La2Sc in R32, (10-10) surface, 7.1 Å film by PET-OMat-S (machine-learned potential) -> surface energy γ 0.74 J m⁻²
BiAsSe3 in R3m, nanosheet, 1 ML by HISS -> electron affinity χ 4.87 eV